rVV10 run on B20 PtAl finished: volume = 15.2 Å³/atom
TASK run on B20 manganese monosilicide, on the r2SCAN structure finished: theoretical band gap = 0.00 eV; vs lab value: band gap = 0 eV (a metal, no gap)